DFT results

Q: What does optB88-vdW give for MoWSe2Te2 (P-6m2, no. 187)?
A: The electron effective mass m* is 0.47 mₑ.

Task: estimate the PBEsol result for a sheet of HfZrSe4 (+3% biaxial strain in its plane) (remark: doubtful).
Answer: electron effective mass m* 0.35 mₑ

Q: What does LAK give for MoRu2HfO8 (P2/m, no. 10) (remark: doubtful: it includes the strain energy of another functional's geometry)?
A: The formation energy is -2.1 eV/atom.

Task: estimate the PBE result for MgSiP2 (P3m1).
Answer: formation energy -0.2 eV/atom

Q: What does PET-OMAD-S (machine-learned potential) give for Cd2HgSe3 (I-4m2) (remark: without LO-TO splitting)?
A: The highest phonon wavenumber at q = 0 (without LO–TO splitting) is 181 1/cm.

Task: estimate the MACE-MPA-0 (machine-learned potential) result for Zr2PbBaO6 (Pmm2, no. 25) (ε_biax = -3% in the (001) plane).
Answer: elastic strain energy 19.32 meV atom⁻¹ and average in-plane stress (tensile positive) -6.051 GPa

Task: estimate the PBE result for Sn2Ge2SeTe3 (Cm, no. 8) (uniaxial strain ε = -3% along [001]) (remark: doubtful: the gap is so narrow that the bands may be inverted).
Answer: electron effective mass m* 0.15 mₑ

Q: What does r2SCAN+rVV10 give for 1T-TaSe2 (P-3m1, no. 164) (remark: without LO-TO splitting)?
A: The highest phonon wavenumber at q = 0 (without LO–TO splitting) is 267 1/cm.

Q: What does PBEsol give for Ti2ZrPb3O9 (Pmm2, no. 25) (ε_biax = +2% in the (001) plane) (remark: doubtful)?
A: The electron effective mass m* is 1.08 mₑ.

Task: estimate the MACE-MPA-0 (machine-learned potential) result for Ru4Mn2NbTa (R-3m, no. 166) (ε_biax = -1% in the (0001) plane).
Answer: elastic strain energy 4.152 meV atom⁻¹ and average in-plane stress (tensile positive) -4.517 GPa

Q: What does LDA give for TiSnO2S (P4/mmm, no. 123)?
A: The formation energy is -2.1 eV/atom.

Q: What does PBEsol give for Si3CGe2 (Cm, no. 8) (ε_biax = +2% in the (010) plane)?
A: The mean density of states in a window of roughly ±0.4 eV centred on EF is 0.174 states/eV per atom and the average in-plane stress (tensile positive) is 3.749 GPa.

Q: What does PBEsol give for In2Al2GaAs5 (C2)?
A: The cell length a is 13.00 angstrom, the b is 5.836 angstrom, the length of lattice vector c is 9.197 angstrom, the D_calc is 4.878 g/cc, the mean nearest-neighbor separation is 2.491 angstrom and the β angle of the conventional unit cell is 134.8 degrees.

Q: What does rev-vdW-DF2 give for CrWSe4 (P-6m2, no. 187) (+4.5% shear deformation between [1-100] and [0001])?
A: The calculated band-gap energy is 0.3 eV.

Task: estimate the PBE result for Ti2MoNbRu4 (Pmmm).
Answer: formation energy -0.4 eV/atom

Task: estimate the PBEsol result for HfTi2BaO6 (R32, no. 155) (at 9 GPa).
Answer: cell length a 5.519 angstrom, length of lattice vector c 12.91 angstrom, D_calc 7.423 g/cc, mean nearest-neighbor separation 2.008 angstrom, minimum distance from Hf to its nearest neighbors 2.023 angstrom and d_max from Hf to its first coordination shell 2.023 angstrom

Task: estimate the PET-OMAD-S (machine-learned potential) result for Mo2Nb3ZrN6 (P3m1, no. 156).
Answer: atomic volume 11 Å³/atom

Q: What does PBE+D3(BJ) give for PVS2Se2 (P3m1)?
A: The formation energy is -0.3 eV/atom.

Q: What does HSEsol give for MoVSTe3 (P3m1, no. 156) (lattice parameters set to WMoSTe3 values)?
A: The net magnetization is 0.2 μ_B/atom.

Task: estimate the rSCAN result for SnPdAu2 (Fm-3m, no. 225) (lattice parameters set to Au2NiSn values).
Answer: calculated band-gap energy 0.0 eV

Q: What does PBEsol give for PbZnCu2S4 (I-42m, no. 121)?
A: The mean density of states in a window of roughly ±0.2 eV centred on EF is 0.263 states/eV per atom and the E − E(I-4) is 0.92 meV atom⁻¹.

Task: estimate the PBE result for Mn2CoFeB4 (Pm, no. 6).
Answer: mean density of states in a window of roughly ±0.2 eV centred on EF 0.518 states/eV per atom, degree of spin polarisation around EF -44.26 % and largest on-site spin moment 1.642 μB

Task: estimate the PBEsol result for SnHgSe2 (R-3m).
Answer: cell length a 4.110 angstrom, length of lattice vector c 19.90 angstrom, D_calc 8.165 g/cc and mean nearest-neighbor separation 2.893 angstrom

Q: What does r2SCAN give for Zr4HfN5 (Immm, no. 71)?
A: The mean density of states in a window of roughly ±0.2 eV centred on EF is 0.300 states/eV per atom.